Computed values

| formula | symmetry | case | theory | remark | result |
|---|---|---|---|---|---|
| YTi2Rh3 | P4/mmm | - | r2SCAN | - | density of states within about 0.2 eV of the Fermi level 0.649 states/eV per atom |
| K2Ca2IBr5 | P1 | - | r2SCAN | - | highest zone-centre vibration of the computed cell 212.7 cm⁻¹; energy of mixing from KCaBr3 and KCaI3 in the R-3 structure 3.514 meV/atom |
| HfTi2Pt4P4 | I-42m | - | BEEF-vdW | doubtful: it includes the strain energy of another functional's geometry | formation energy -0.7 eV per atom |
| Ti2ZrRh | P4/mmm | - | MS2 | - | density of states within about 0.2 eV of the Fermi level 1.053 states/eV per atom; mean Fermi velocity 2.719 10⁵ m/s |
| Mo4AlGeC2 | P-6m2 | - | PBEsol | - | phonon-limited resistivity at 300 K 34 μΩ cm |
| MgGe3S2Se2 | R-3m | - | SOGGA | - | volume 20 Å³ per atom |
| SrCaPBr | R3m | - | PBEsol | - | lowest optical phonon at the zone centre (negative if imaginary) 73.55 cm⁻¹; mean electronic relative permittivity 5.802; mean lattice thermal conductivity at 300 K 1.713 W/(m K); lattice thermal conductivity across the c axis at 300 K 1.973 W/(m K); lattice thermal conductivity along the c axis at 300 K 1.193 W/(m K); mean lattice thermal conductivity at 300 K with a single isotope of each element 1.723 W/(m K) |
| RuIrGeSi | Cmmm | - | r2SCAN | - | lattice constant a 5.792 Å; lattice constant b 12.78 Å; lattice constant c 2.921 Å; density 12.10 g/cm³; mean distance to the nearest neighbour 2.537 Å |
| SrLaAgIn | F-43m | - | r2SCAN-L | - | formation energy -0.4 eV per atom |
| Mg4HgSTe4 | R3m | - | LDA | - | formation energy -0.8 eV per atom |
| Mg4SnSiO8 | F-43m | - | HSE06 | doubtful: it includes the strain energy of another functional's geometry | formation energy -2.6 eV per atom |
| PbCdO2 | Pnma | P = 8 GPa | vdW-DF3-opt2 | - | volume 15 Å³ per atom |
| wolframite-type ScTaO4 | P2/c | +1.5% biaxial strain in the (010) plane, other dimensions held | HSE06 | - | mean distance to the nearest neighbour 1.966 Å; shortest distance from Sc to its first shell of neighbours 2.111 Å; longest distance from Sc to its first shell of neighbours 2.186 Å |
| MoRu3Ge2 | P4/mmm | - | HSE12s | - | bulk modulus 288 GPa |
| Ru5Al3 | P-6m2 | - | HSE06 | - | theoretical band gap 0.0 eV |
| Sc3In2Ga | P4/mmm | - | PET-MAD-S 1.6 (machine-learned potential) | - | highest zone-centre vibration of the computed cell 242.5 cm⁻¹ |